Simulation summary

| Compound | Space group | System | Functional | Upper cut-off frequency enclosing 50% of the integrated spectral thermal conductivity κ(ω) [1/cm] | Upper cut-off frequency enclosing 90% of the integrated spectral thermal conductivity κ(ω) [1/cm] |
|---|---|---|---|---|---|
| In₂Zn₂S₅ | P6₃mc | temperature: 600 K | r²SCAN+rVV10 | 44 | 105 |